Simulation summary

[DFT (PBEsol)] HfNb6MoN8 in Pmm2, V substituting for Nb (site 3 of 6), 1 in 12: density of states N(E) averaged over approximately EF ± 0.4 eV = 0.290 states/eV per atom
[r2SCAN meta-GGA] tetragonal NiHfAs2(100) surface in P4/nmm, slab thickness = 7.6 Å: nearest-neighbor distance averaged over all atoms = 2.476 Å, distance between the top and bottom atomic planes of the slab = 6.177 Å, shortest interatomic distance = 2.259 Å